Calculated properties

hybrid DFT (HSE06) gives a pair made of fluorine at the oxygen position and carbon at the silicon position in quartz (SiO2) [P3221] (spin magnetic moments of 0 and 1 μB in charge states +1 and 0, respectively, metastable in charge state 0) a transition level ε(+/0) measured from the VBM of 5.18 eV and a transition level ε(+/0) measured down from the CBM of 2.64 eV.
HISS predicts that tungsten in an interstitial position in monoclinic HfO2 [P21/c] (total magnetic moment 0 μB for q = 0 and 1 μB for q = -1) (remark: the spin is unsure; this method missed its lab check) has a transition level ε(0/-) measured from the VBM of 5.81 eV and a transition level ε(0/-) measured down from the CBM of 0.77 eV.
HSE06 on r²SCAN geometries predicts that a single interstitial Zn atom in a-SiOCN:H with 11% H (averaged over cells with only the lowest-energy site of each counted) (remark: not checked against measurements; the glass is a bond-switching model) has a transition level ε(2+/0) measured from the VBM of 1.67 eV.
DD-RSH-CAM predicts that palladium at the scandium position in ScAl7N8 [Cm] (chemically ordered alloy) (remark: less sure for a partly filled d or f shell) has a transition level ε(-/2-) measured from the VBM of 4.26 eV, a transition level ε(-/2-) measured down from the CBM of 1.74 eV, a transition level ε(2-/3-) measured from the VBM of 5.17 eV and a transition level ε(2-/3-) measured down from the CBM of 0.83 eV.